DFT (PBEsol) gives rhombohedral Sn$_2$CdZnO$_6$ (space group R3) a bulk modulus of 148 GPa. MACE-MPA-0 (machine-learned potential) gives rhombohedral Ga$_3$Al$_2$As$_3$Sb$_2$ (space group R3m) a bulk modulus of 56 GPa. PET-OMAD-S (machine-learned potential) gives orthorhombic NbTa$_2$Ge$_6$ (space group C222) a bulk modulus of 155 GPa. DFT (PBEsol) predicts that trigonal Al$_6$Sb$_2$PAs$_3$ (space group P31m) has a bulk modulus of 67 GPa.